Formula; Functional; Remark; Log10 of an upper bound on the rate constant in cm³ molecule⁻¹ s⁻¹ (100 °C, high-pressure limit); Log10 of an upper bound on the rate constant in cm³ molecule⁻¹ s⁻¹ (200 °C, high-pressure limit); Log10 of an upper bound on the rate constant in cm³ molecule⁻¹ s⁻¹ (300 °C, high-pressure limit); Log10 of an upper bound on the rate constant in cm³ molecule⁻¹ s⁻¹ (400 °C, high-pressure limit)
the gas-phase protolysis TiH3Br + H2 → TiH4 + HBr; collision-limit rate theory on r2SCAN-D4//ωB97X-D3(BJ); "the same calculation in ωB97M-V missed its lab check on rates; no saddle was found, and the real rate may be far lower"; -38.8; -32.5; -28.4; -25.5